DFT results

## amorphous InGaZnO4 with a low mass density of 5.53 g cm⁻³, O atom (bonded to 1 Ga and 3 Zn; 2.80 Å from the defect) at an O vacancy holding one H (charge -1; as H on metal; the missing O was bonded to 1 In, 1 Ga and 1 Zn; nearest metals Ga at 1.8 Å, Zn at 1.9 Å, In at 2.6 Å, Ga at 2.8 Å and Ga at 3.4 Å)
HSE06 on r²SCAN geometries results
remark: such values missed their lab check; a learned potential made the glass; metals trap two of the electrons, and in HSE06 such forms are almost never as stable as charge +1
quadrupole coupling C_Q of ¹⁷O: -2.31 MHz

## SiMe3Cl adsorbed on fluorinated bixbyite In2O3(111), with 3.4 bridging F per nm², coverage 0.56 per nm², intact
rev-vdW-DF2//r²SCAN+rVV10 results
remark: not checked against measurements; at best metastable, as a reacted form is lower in r2SCAN+rVV10
adsorption energy (negative if bound): -0.78 eV

## alpha-quartz silicon dioxide (space group P3_221), Cd replacing Si, charge -2, atom: O with 1 Si at 1.56 Å and 1 Cd at 2.12 Å, 2.1 Å from the defect
r²SCAN results
Bader charge of O (ground state): -1.50 e
change in the Bader charge of O (from the perfect crystal): 0.12 e

## hydroxylated rutile SnO2(110), with 4.7 terminal OH and 4.7 bridging OH per nm², butanethiol adsorbed, 1.29 nm² slab cell, gas phase at 10 Pa
transition-state theory on rev-vdW-DF2//r²SCAN+rVV10 results
remark: not checked against measurements; sensitive to the slab's thickness
log10 of the equilibrium fractional coverage by the intact molecule, ignoring reactions (250 °C): -8.0

## polar orthorhombic (Pca21) ZrO2 with Ba on 3.12% of the cation sites and compensating vacancies on 1.56% of the O sites, (001) film at 0% biaxial strain, one quasi-random Zr31BaO63 cell, uniform polarization reversal with oxygen crossing the cation planes, through Pbcm
r²SCAN+rVV10 results
remark: this method missed its lab check; real films switch at far lower fields
intrinsic coercive field from the path's steepest slope (forward): 15.0 MV/cm
intrinsic coercive field from the path's steepest slope (backward): 14.3 MV/cm

## Mn at the Cu/TiN coincidence phase boundary with (111) planes facing each other and N-terminated TiN, solute at the most compressed of the Cu sites, 0.66 nm² of interface per solute, matching 4:3 surface unit cells, rotated 30°, TiN at -2.4% and -2.4% strain
r²SCAN results
remark: not checked against measurements; an idealized interface, with no sites tried inside the TiN
segregation energy from a substitutional site in bulk Cu (negative if bound): -0.08 eV

## BH2* on Ir(111)
rev-vdW-DF2 results
remark: this method missed its lab check
formation energy (against BH3(g) and H2(g)): -2.28 eV

## gas-phase electron-impact dissociative ionization e + ZrCl3(OSiH3) → ZrCl3⁺ + SiH3O + 2e
CCSD(T)//ωB97X-D3(BJ) results
remark: not checked against measurements
thermochemical threshold energy at 0 K: 13.71 eV

## Si (001) (2×1 phase, H-capped elsewhere), band of the rock of SiH2 bonded to Cl and Si (mixed with the motion of the slab's own bonds; one mode per cell) at the reacting site after the step SiH2Cl2(g) → SiH2Cl* + Cl* (at the two atoms of one dimer (bare Si and bare Si)), cell covering 2.4 square nanometres
GGA-PBEsol results
remark: not checked against measurements; the product may have lower forms
infrared intensity (per cell, field normal to the surface): 0.0 km/mol

## monoclinic HfO2(001) sandwiched between TaN(001) electrodes, mean line of the regular O atoms 3 to 5.5 Å from the metal in the monoclinic HfO2(001) in a stack
PBEsol ΔSCF on r²SCAN geometries results
remark: one small model of the interface; the stack has a lower, rebuilt form; the oxide's binding energies are probably too high
core-level O 1s binding energy (from the Fermi level, calibrated to one measured line): 531.68 eV

## Ru(tmm)(CO)3 adsorbed on Ru(0001), tmm: trimethylenemethane
r²SCAN+rVV10//rev-vdW-DF2 results
remark: the same calculation in rev-vdW-DF2 missed its lab check; some starts fell apart, so it may be short-lived
adsorption energy (negative if bound): -4.00 eV
formation energy (against Ru(s), CH4(g), H2O(g) and H2(g)): 7.54 eV

## model structure 2 for Si3N4 capped with SiO2, Si atom (bonded to 4 N at 1.71 to 1.78 Å; 5.1 Å into the amorphous Si3N4 from the interface) in a stack
HSE06 ΔSCF results
remark: atoms' shifts narrowly missed their lab check; one small model of the interface; the frozen core made Si's shifts 12% too large in test molecules
core-level Si 2p binding-energy shift (relative to the mean line inside the amorphous Si3N4): -0.03 eV

## Al2O3 (amorphous, 7.2 surface F per nm²), surface Al atom (bonded to 3 O and F; 1.7 Å below the adsorbate-free surface's top heavy atom) beside reacted InMe3 (split into C2H6In (on F) and CH3 (on Al)), adsorbed at an areal density of 0.90/nm²
r²SCAN ΔSCF on r²SCAN+rVV10 geometries results
remark: its lab check passed, but had no case like this; one small patch, and a learned potential made the glass; the surface is metastable, as it has a lower form; other products may be lower
core-level Al 2p3/2 binding-energy shift (relative to the substrate's own line): -0.65 eV
initial-state part of the Al 2p3/2 shift (relative to the substrate's own line): -0.94 eV
final-state (screening) part of the Al 2p3/2 shift (relative to the substrate's own line): 0.29 eV

## non-crystalline HfO2 with 6.7 surface OH groups per square nanometer, reaction [C6H6N]* + Ru(tmm)(CO)3 → [C6H6N]Ru(tmm)(CO)2* + CO (Ru(tmm)(CO)3 = tricarbonyl(trimethylenemethane)ruthenium) at a full inhibitor layer of aniline (bound by aniline + OH* → C6H6N* + H2O; 4.2 per nm²), 1.19 nm² slab cell, gas phase at 10 Pa
transition-state theory on rev-vdW-DF2//r²SCAN+rVV10 results
remark: not checked against measurements; from a constrained structure, not a true saddle; one patch of a glass that a learned potential made; with estimated vibrations
log10 of the rate constant of the reaction from the adsorbed state in s⁻¹ (250 °C): -28.8

## C (space group Fd-3m), Al on C's site next to B on C's site, in its lowest form at each charge
r²SCAN results
relaxation volume (charge +1, Fermi level at the valence band top): 10.8 Å³
relaxation volume (charge +1, Fermi level at the conduction band bottom): 11.6 Å³
slope of the formation energy with tensile biaxial strain in the (001) plane (charge +1, Fermi level at the valence band top, minimum over orientations): -585 meV/%
slope of the formation energy with tensile biaxial strain in the (001) plane (charge +1, Fermi level at the valence band top, maximum over orientations): -520 meV/%
slope of the formation energy with tensile strain under uniaxial stress along [110] (charge +1, Fermi level at the valence band top, minimum over orientations): -355 meV/%
slope of the formation energy with tensile strain under uniaxial stress along [110] (charge +1, Fermi level at the valence band top, maximum over orientations): -222 meV/%

## amorphous In-Ga-Zn oxide (In:Ga:Zn = 1:2:1), Ga atom (bonded to 4 O; to 5 O without the defect; 3.34 Å from the defect) at interstitial H (charge +1; as a hydroxyl; nearest metals In at 2.7 Å, Ga at 2.9 Å, In at 2.9 Å, Ga at 3.2 Å and Ga at 3.3 Å)
LAK on r²SCAN geometries results
remark: such values missed their lab check; a learned potential made the glass; includes a lasting rearrangement of the glass; the sign means little, as η is near 1
quadrupole coupling C_Q of ⁷¹Ga: 17.5 MHz